Computed values

Crystal; Symmetry; Case; Method; Remark; Harmonic average of the effective mass of holes over crystal directions [m0]
CdZnSSe; Pmm2, No. 25; 1.5 GPa; GLLB-SC; -; 0.343
SnSiO4; C2; at 4.5 GPa; PBE+D3(BJ); doubtful; 6.220